First-principles data

With r²SCAN+U, we obtain for MgAlCrO₄ spinel (space group Imma) (at 600 K) a lattice thermal conductivity along the a axis of 16 W m-1 K-1, a κL,b of 18 W m-1 K-1 and a lattice part of the thermal conductivity along c of 18 W m-1 K-1.
Calculations on Mn₂VO₅ (space group C2/c) (at 600 K) with r²SCAN+U yield a κL of 2.2 W m-1 K-1, an isotopically pure κph of 2.2 W m-1 K-1, a κph with boundary scattering for 100 nm grains of 2.0 W m-1 K-1, a thermal diffusivity due to phonons of 0.71 mm²/s, a CV/V of 3.10 MJ/(m³ K) and an anharmonic phonon line width in % of frequency (heat-capacity-weighted average) of 7.5.
Calculations on ScP₂S₆ (space group R3) (at 300 K) with r²SCAN+rVV10 (remark: metallic, and in good metals electrons carry most of the heat; the lattice part leaves out scattering by electrons, so may be too high) yield a κL of 3.0 W m-1 K-1, an isotopically pure κph of 3.0 W m-1 K-1, a κph with boundary scattering for 100 nm grains of 2.1 W m-1 K-1, a thermal diffusivity due to phonons of 1.9 mm²/s, a CV/V of 1.57 MJ/(m³ K) and an anharmonic phonon line width in % of frequency (heat-capacity-weighted average) of 1.8.
With r²SCAN, we obtain for WAl₄ (space group Cm) (at 300 K) (remark: metallic, and in good metals electrons carry most of the heat; the lattice part leaves out scattering by electrons, so may be too high) a lattice thermal conductivity along the a axis of 6.0 W m-1 K-1, a κL,b of 2.9 W m-1 K-1 and a lattice part of the thermal conductivity along c of 5.0 W m-1 K-1.
With r²SCAN, we obtain for tetragonal LaOF (space group P4/nmm) (at 600 K) a lattice thermal conductivity along the a axis of 4.2 W m-1 K-1, a κL,b of 4.2 W m-1 K-1 and a lattice part of the thermal conductivity along c of 2.3 W m-1 K-1.
With r²SCAN+rVV10, we obtain for AgMn₂GeTe₄ (space group I-42m) (at 300 K) a κL of 1.5 W m-1 K-1, an isotopically pure κph of 1.5 W m-1 K-1, a κph with boundary scattering for 100 nm grains of 1.0 W m-1 K-1, a thermal diffusivity due to phonons of 1.2 mm²/s, a CV/V of 1.28 MJ/(m³ K) and an anharmonic phonon line width in % of frequency (heat-capacity-weighted average) of 2.4.
With r²SCAN+U, we obtain for CoPO4 (space group Pnma) (at 300 K) a lattice thermal conductivity along the a axis of 6.8 W m-1 K-1, a κL,b of 6.2 W m-1 K-1 and a lattice part of the thermal conductivity along c of 7.2 W m-1 K-1.
Calculations on Cd₄Te₃S (space group Pmm2) (at 300 K) with r²SCAN+rVV10 yield a lattice thermal conductivity along the a axis of 3.5 W m-1 K-1, a κL,b of 2.9 W m-1 K-1 and a lattice part of the thermal conductivity along c of 2.9 W m-1 K-1.
Calculations on Mg₅NiO₆ (space group C2/m) (at 300 K) with r²SCAN+U yield a lattice thermal conductivity along the a axis of 28 W m-1 K-1, a κL,b of 26 W m-1 K-1 and a lattice part of the thermal conductivity along c of 27 W m-1 K-1.
Calculations on Ba₂ZnGeO (space group P2₁/m) (at 300 K) with r²SCAN+rVV10 yield a κL of 1.5 W m-1 K-1, an isotopically pure κph of 1.5 W m-1 K-1, a κph with boundary scattering for 100 nm grains of 1.1 W m-1 K-1, a thermal diffusivity due to phonons of 0.98 mm²/s, a CV/V of 1.53 MJ/(m³ K) and an anharmonic phonon line width in % of frequency (heat-capacity-weighted average) of 4.4.
Calculations on CrAsS₃ (space group Pnma) (at 300 K) with r²SCAN+rVV10 yield a κL of 6.5 W m-1 K-1, an isotopically pure κph of 6.5 W m-1 K-1, a κph with boundary scattering for 100 nm grains of 4.7 W m-1 K-1, a thermal diffusivity due to phonons of 3.4 mm²/s, a CV/V of 1.90 MJ/(m³ K) and an anharmonic phonon line width in % of frequency (heat-capacity-weighted average) of 1.2.
Calculations on Na₂Si₂O₅ (space group P2₁/c) (at 300 K) with r²SCAN yield a κL of 3.8 W m-1 K-1, an isotopically pure κph of 3.8 W m-1 K-1, a κph with boundary scattering for 100 nm grains of 2.9 W m-1 K-1, a thermal diffusivity due to phonons of 1.7 mm²/s, a CV/V of 2.18 MJ/(m³ K) and an anharmonic phonon line width in % of frequency (heat-capacity-weighted average) of 2.6.
With r²SCAN, we obtain for Ba₃SrSi₂ (space group Pmc2₁) (at 300 K) a lattice thermal conductivity along the a axis of 0.93 W m-1 K-1, a κL,b of 0.81 W m-1 K-1 and a lattice part of the thermal conductivity along c of 0.92 W m-1 K-1.
With r²SCAN+rVV10, we obtain for Ca₆Bi₂AsP (space group P2₁/c) (at 300 K) a κL of 0.90 W m-1 K-1, an isotopically pure κph of 0.90 W m-1 K-1, a κph with boundary scattering for 100 nm grains of 0.76 W m-1 K-1, a thermal diffusivity due to phonons of 0.72 mm²/s, a CV/V of 1.25 MJ/(m³ K) and an anharmonic phonon line width in % of frequency (heat-capacity-weighted average) of 4.0.
With r²SCAN, we obtain for arsenopyrite-type IrN₂ (at 600 K) a lattice thermal conductivity along the a axis of 45 W m-1 K-1, a κL,b of 57 W m-1 K-1 and a lattice part of the thermal conductivity along c of 49 W m-1 K-1.
With r²SCAN, we obtain for YMoN₃ (space group Ama2) (at 600 K) a κL of 2.9 W m-1 K-1, an isotopically pure κph of 2.9 W m-1 K-1, a κph with boundary scattering for 100 nm grains of 2.3 W m-1 K-1, a thermal diffusivity due to phonons of 1.1 mm²/s, a CV/V of 2.58 MJ/(m³ K) and an anharmonic phonon line width in % of frequency (heat-capacity-weighted average) of 5.1.
With r²SCAN, we obtain for HfSiO₄ (space group I4₁/amd) (at 600 K) a κL of 9.5 W m-1 K-1, an isotopically pure κph of 9.5 W m-1 K-1, a κph with boundary scattering for 100 nm grains of 6.6 W m-1 K-1, a thermal diffusivity due to phonons of 2.8 mm²/s, a CV/V of 3.37 MJ/(m³ K) and an anharmonic phonon line width in % of frequency (heat-capacity-weighted average) of 2.1.
Calculations on FePSe (space group P2₁/c) (at 300 K) with r²SCAN yield a lattice thermal conductivity along the a axis of 28 W m-1 K-1, a κL,b of 32 W m-1 K-1 and a lattice part of the thermal conductivity along c of 33 W m-1 K-1.
Calculations on Cu₂GaAlTe₄ (space group I-4) (at 600 K) with r²SCAN+rVV10 yield a lattice thermal conductivity along the a axis of 5.3 W m-1 K-1, a κL,b of 5.3 W m-1 K-1 and a lattice part of the thermal conductivity along c of 5.2 W m-1 K-1.
Calculations on Mn₂Co₂₁B₆ (space group Fm-3m) (at 300 K) with r²SCAN (remark: metallic, and in good metals electrons carry most of the heat; the lattice part leaves out scattering by electrons, so may be too high) yield a κL of 5.7 W m-1 K-1, an isotopically pure κph of 5.7 W m-1 K-1, a κph with boundary scattering for 100 nm grains of 4.2 W m-1 K-1, a thermal diffusivity due to phonons of 1.6 mm²/s, a CV/V of 3.64 MJ/(m³ K) and an anharmonic phonon line width in % of frequency (heat-capacity-weighted average) of 1.2.
With r²SCAN, we obtain for Er₂OS₂ (space group P2₁/c) (at 600 K) a lattice thermal conductivity along the a axis of 1.8 W m-1 K-1, a κL,b of 2.2 W m-1 K-1 and a lattice part of the thermal conductivity along c of 1.9 W m-1 K-1.
With r²SCAN, we obtain for Ba₄Nb₂WO₁₂ (space group R3m) (at 300 K) a lattice thermal conductivity along the a axis of 2.4 W m-1 K-1, a κL,b of 2.4 W m-1 K-1 and a lattice part of the thermal conductivity along c of 1.7 W m-1 K-1.
With r²SCAN+rVV10, we obtain for ZnSnSbAs (space group Cc) (at 300 K) a κL of 12 W m-1 K-1, an isotopically pure κph of 12 W m-1 K-1, a κph with boundary scattering for 100 nm grains of 4.8 W m-1 K-1, a thermal diffusivity due to phonons of 8.4 mm²/s, a CV/V of 1.42 MJ/(m³ K) and an anharmonic phonon line width in % of frequency (heat-capacity-weighted average) of 1.0.
With r²SCAN, we obtain for SrB₄O₇ (space group Pmn2₁) (at 600 K) a lattice thermal conductivity along the a axis of 5.8 W m-1 K-1, a κL,b of 7.3 W m-1 K-1 and a lattice part of the thermal conductivity along c of 7.4 W m-1 K-1.